First-principles data

BaSrTi2O6 in Amm2, +1.2% biaxial strain in the (001) plane by HSE06 → calculated band gap 3.52 eV [experimental value: Ba0.5Sr0.5TiO3 (alloy, Pm-3m): optical gap 3.05 eV (film, spin-coated at 5500 rpm on Si, annealed at 850 C, Tauc plot from reflectance)]
cubic Pb₃Na in Pm3̄m by PBEsol → Poisson's ratio ν_H in the Hill approximation 0.345, polycrystalline longitudinal sound velocity 2.454 km s⁻¹, transverse elastic wave velocity in the polycrystal 1.193 km s⁻¹, Debye temperature from elastic constants 130.6 K
monoclinic MoHfO₅ in Cm, ordered Cm structure with 71% unlike-atom pairs by r2SCAN (remark: doubtful) → direction-averaged hole mass m_h (harmonic mean) 2.635 m_e
tetragonal lead hafnate (PbHfO₃) in P4mm by PET-OMAD-S (machine-learned potential) (remark: without LO-TO splitting) → highest Γ-point phonon frequency 543 cm^-1